Calculated properties

Within r²SCAN+rVV10, Zr2InS (space group R3m) is found to have a density of states within about 0.2 eV of the Fermi level of 0.501 states/eV per atom and a mean Fermi velocity of 4.202 10⁵ m/s.
Within r2SCAN meta-GGA, MoTi (space group Cmme) is found to have a density of states within about 0.2 eV of the Fermi level of 1.271 states/eV per atom and a mean Fermi velocity of 3.088 10⁵ m/s.
Nb3Pd2 (space group I4/mmm) (-1.5% (001) biaxial strain) was studied in optB88-vdW, where its density of states within about 0.2 eV of the Fermi level equals 0.723 states/eV per atom.
ZrV2N (space group P4/nmm) was studied in r2SCAN meta-GGA, where its density of states within about 0.2 eV of the Fermi level equals 0.828 states/eV per atom.
Within DFT-LDA, CuGeP2 (space group I-42d) (+2% biaxial strain in the (001) plane) is found to have a density of states within about 0.2 eV of the Fermi level of 0.480 states/eV per atom, an energy relative to the unstrained cell of 4.191 meV/atom and a mean in-plane stress, positive in tension of 2.019 GPa.
Within SCAN, TiGa2Al (space group I-4m2) (on the lattice of ZrGa2Al) is found to have a density of states within about 0.2 eV of the Fermi level of 0.372 states/eV per atom and a mean Fermi velocity of 5.679 10⁵ m/s.
Pb2GeSi (space group P3m1) was studied in GGA-PBEsol, where its density of states within about 0.2 eV of the Fermi level equals 0.383 states/eV per atom.
Within GGA-PBEsol, Al3RhSn2Zr3 (space group P-62m) is found to have a density of states within about 0.2 eV of the Fermi level of 0.858 states/eV per atom.